HSE06-D3//r2SCAN+rVV10 run on MoO₂Cl₂ adsorbed at the a-HfO₂ surface with an F density of 6.7 per nm², molecularly adsorbed at 0.84 per nm² (remark: not checked against measurements; one small patch, and a learned potential made the glass; the surface is metastable, as it has a lower form; at best metastable, as a reacted form is lower in r2SCAN+rVV10) finished: adsorption energy (negative if bound) = -1.45 eV
r2SCAN meta-GGA run on Si dangling bond with three C neighbors and an added F atom near the polar 4H-SiC/SiO₂ interface in model 2, 0.8 Å from the SiO₂/4H-SiC(0001) Si-face interface (interface 1), on the 4H-SiC side (remark: one site in one model; shallow levels aren't counted; a lower structure may be missing) finished: stable charge across the gap of 4H-SiC = 0.00 e
PBEsol on r2SCAN geometries run on an extra Pd atom in amorphous Ta2N, relaxed from the largest voids, mean over sites (remark: the same calculation in r2SCAN missed its lab check; a learned potential made the glass; other atoms move most in some hops; the glass settled further at some sites; single hops understate the barrier to diffusion) finished: barrier of the easiest single hop = 1.78 eV, solution energy at the easiest hop's saddle (against bulk Pd) = 1.11 eV
PBEsol + a wind-force scattering model run on hexagonal Ru [P6₃/mmc, no. 194], hop of a single Ga impurity into an adjacent Ru vacancy, 2.64 Å hop along (0.33, 0.67, 0.5) in fractional coordinates (remark: the same calculation in r2SCAN missed its lab check; its sign is often wrong in transition metals) finished: electron-wind coefficient K, the wind's effective charge times the resistivity (negative if pushed along the electron flow) (current along the jump) = 68 μΩ cm
r2SCAN meta-GGA run on a-InGaZnO (In:Ga:Zn = 2:1:1), O atom (bonded to 2 In and 2 Zn; 2.51 Å from the defect) at an O vacancy holding two H (charge +2; as one H on metal and a hydroxyl; the missing O was bonded to 1 In, 1 Ga and 2 Zn; nearest metals In at 1.8 Å, Zn at 2.0 Å, Zn at 2.2 Å, Ga at 2.4 Å and Zn at 3.6 Å) (remark: not checked against measurements; a learned potential made the glass; without the cell's charged background, about 0.2 eV higher per unit of positive charge; with the core hole its sign may differ) finished: initial-state O 1s binding-energy shift (relative to its element's mean in the defect-free film) = 0.45 eV, initial-state O 1s binding-energy shift (relative to the same atom without the defect) = 0.36 eV
RPBE//r2SCAN+rVV10 run on 2×1-reconstructed clean Si(001) surface at −3.0% biaxial in-plane strain, reaction As (adatom) + Si (top layer) → As (top layer) + Si (adatom) (incorporation of an adatom), lateral cell area of 2.22 nm² (remark: not checked against measurements) finished: incorporation energy (negative if favourable) = -0.39 eV
r2SCAN+rVV10 run on SrTiO₃ (perovskite, 4 f.u. cell, 1 Hf in place of Ti), biaxially strained (110) film, ε = +2%, space group P1 (remark: not checked against measurements; for one orientation of the dopants) finished: strain energy relative to the stress-free cell = 41.0 meV per formula unit, mean in-plane stress (positive if tensile) = 5.4 GPa
ωB97X-D3(BJ) run on gaseous RhCp(CO)(NMe3)⁺, doublet, cation of: carbonyl(cyclopentadienyl)(trimethylamine)rhodium finished: shortest Rh-C distance (center to ligand) = 1.926 Å, longest Rh-C distance (center to ligand) = 2.251 Å, Rh-N distance = 2.144 Å, C-Rh-Cp angle = 128 degrees, C-Rh-N angle = 95 degrees, Cp-Rh-N angle = 135 degrees